Computed values

[PBEsol] Pd2InSb (P4/mmm, tetragonal), neutral antisite Pd on the In sublattice, calculated in a cell of 32 atoms: mean radial displacement of the defect's first coordination shell (positive outward) = 0.081 Å, largest atomic shift in the host crystal = 0.168 Å
[r2SCAN] AlIn (P4/mmm, tetragonal), Pb-for-In substitution, substituted fraction x = 1/16: mean distance between the dopant and its 12 nearest neighbours = 3.204 Å, relative change in volume per atom = 1.310 %